GW (G₀W₀@r2SCAN) run on monoclinic Be2PO3(BO3) (P21) finished: computed band gap E_g = 9.76 eV
GGA-PBE run on rhombohedral LiBa2Ir3 (R-3m) finished: computed band gap E_g = 0.00 eV
HSE run on rhombohedral CaTiBr6 (R3) finished: computed band gap E_g = 2.61 eV
HSE run on rhombohedral GdZnPO (R-3m) finished: computed band gap E_g = 2.06 eV